Calculated properties

## cubic NbNi5 (F-43m, No. 216)
MACE-MPA-0 (machine-learned potential) results
min. optical phonon freq. at Γ (imag. as negative): 78.29 cm-1

## tetragonal Pb2Sn2SSe3 (P4mm, No. 99)
PET-OMAD-S (machine-learned potential) results
min. optical phonon freq. at Γ (imag. as negative): 18.07 cm-1

## triclinic C4H8N10O8 (P-1, No. 2)
PET-OMat-S+D3(BJ) (machine-learned potential) results
remark: doubtful: it relaxed to a cell whose proportions differ from the given one's by over 8%
min. optical phonon freq. at Γ (imag. as negative): 66.49 cm-1

## rhombohedral SrLa2SnO6 (R-3, No. 148)
PBEsol results
min. optical phonon freq. at Γ (imag. as negative): 114.8 cm-1
mean clamped-ion dielectric constant: 4.334
directionally averaged long-wavelength refractive index: 2.082
double refraction (ne − no): -0.079

## orthorhombic Co6RuNi (Pmm2, No. 25)
MACE-MPA-0 (machine-learned potential) results
min. optical phonon freq. at Γ (imag. as negative): 106.2 cm-1

## C24H12 (P21/c), at 2 GPa
rVV10 results
min. optical phonon freq. at Γ (imag. as negative): 51.69 cm-1

## trigonal Sr3PbHf2O9 (P-3m1, No. 164)
PBEsol results
min. optical phonon freq. at Γ (imag. as negative): -146.7 cm-1
strong-absorption onset (α = 10 μm⁻¹): 3.833 eV
reflectivity R(λ = 589 nm): 14.78 %
refractive index at a wavelength of 589 nm: 2.249
Im(ñ) at 589 nm: 0.000
refractive index at a wavelength of 193 nm: 2.576

## monoclinic MgCdMo2O8 (P2, No. 3)
PET-OMat-S (machine-learned potential) results
min. optical phonon freq. at Γ (imag. as negative): 80.92 cm-1

## tetragonal B2Al3N4P (I-4m2, No. 119)
PET-OMAD-S (machine-learned potential) results
min. optical phonon freq. at Γ (imag. as negative): 183.6 cm-1

## trigonal LaLuCu2O4 (P-3m1, No. 164)
SevenNet-l3i5 (machine-learned potential) results
min. optical phonon freq. at Γ (imag. as negative): 29.47 cm-1

## monoclinic Nb2BiS6 (C2/m, No. 12)
PBEsol results
min. optical phonon freq. at Γ (imag. as negative): -26.26 cm-1

## trigonal Ge2PbS3 (P-3m1, No. 164)
PET-OMAD-S (machine-learned potential) results
min. optical phonon freq. at Γ (imag. as negative): -62.93 cm-1

## orthorhombic SnIn2Se2Te2 (Imm2, No. 44)
PET-MAD-S 1.6 (machine-learned potential) results
min. optical phonon freq. at Γ (imag. as negative): -71.69 cm-1

## tetragonal ordered Ge0.875Si0.125 (P-4m2, No. 115), under uniaxial strain of -1% in the [100] direction
Tersoff (force field) results
min. optical phonon freq. at Γ (imag. as negative): 100.7 cm-1

## FeNiLi2 (P4mm)
PET-OMat-S (machine-learned potential) results
min. optical phonon freq. at Γ (imag. as negative): 160.7 cm-1

## rhombohedral KClF6 (R-3m, No. 166)
BLYP+D3 results
min. optical phonon freq. at Γ (imag. as negative): 50.24 cm-1

## orthorhombic ordered Sc0.6In0.4N (Immm, No. 71)
r2SCAN results
min. optical phonon freq. at Γ (imag. as negative): 112.1 cm-1

## trigonal U2SbN2 (P-3m1, No. 164)
SevenNet-0 (machine-learned potential) results
min. optical phonon freq. at Γ (imag. as negative): 82.04 cm-1

## tetragonal Mn4FePtNi4 (P4mm, No. 99)
PET-OMat-S (machine-learned potential) results
remark: doubtful: it relaxed to a cell whose proportions differ from the given one's by over 8%
min. optical phonon freq. at Γ (imag. as negative): 64.06 cm-1

## Sc3VIr4 (R-3m)
SevenNet-0 (machine-learned potential) results
min. optical phonon freq. at Γ (imag. as negative): 46.78 cm-1

## NbW4Mo (C2/m)
PBEsol results
min. optical phonon freq. at Γ (imag. as negative): 153.0 cm-1

## monoclinic Rh3ReAs4 (Pm, No. 6)
MACE-MPA-0 (machine-learned potential) results
min. optical phonon freq. at Γ (imag. as negative): 58.01 cm-1

## tetragonal CrPt4RhP (P4/mmm, No. 123)
PBEsol results
min. optical phonon freq. at Γ (imag. as negative): 68.99 cm-1

## trigonal AgLi2LaBi2 (P-3m1, No. 164)
r2SCAN results
min. optical phonon freq. at Γ (imag. as negative): 30.56 cm-1

## Ti2Mn2Ir2GaAl (P-4m2)
PBEsol results
min. optical phonon freq. at Γ (imag. as negative): 112.5 cm-1

## rhombohedral Mg3V2Se8 (R-3m, No. 166)
PET-OMAD-S (machine-learned potential) results
min. optical phonon freq. at Γ (imag. as negative): -50.54 cm-1

## tetragonal CO2 (P42/mnm, No. 136), P = 6 GPa
HSE06+D3 results
min. optical phonon freq. at Γ (imag. as negative): 149.1 cm-1

## Pb2H6Zn (P21/c)
rVV10 results
min. optical phonon freq. at Γ (imag. as negative): -75.13 cm-1

## rhombohedral LuZn2SbO6 (R3, No. 146)
MACE-MPA-0 (machine-learned potential) results
min. optical phonon freq. at Γ (imag. as negative): 48.61 cm-1

## triclinic C12H12N2Te2 (P-1, No. 2), P = 6 GPa
rVV10 results
remark: doubtful: the cell isn't fully relaxed
min. optical phonon freq. at Γ (imag. as negative): 54.44 cm-1

## tetragonal V5CoSi2 (P-4m2, No. 115)
PET-OMat-S (machine-learned potential) results
min. optical phonon freq. at Γ (imag. as negative): 175.6 cm-1

## WNi7 (Fm-3m)
MEAM (force field) results
min. optical phonon freq. at Γ (imag. as negative): 123.5 cm-1